formula & symmetry & method & formation energy [eV per atom] \\
\hline
Au$_5$Ga$_2$Sn$_2$ & P$\bar{1}$, triclinic & optPBE-vdW & -0.17 \\